We ran DFT (r2SCAN) on Zr$_{3}$N [R$\bar{3}$c] and found that its shear modulus μ is 69 GPa and its tensile modulus is 179 GPa.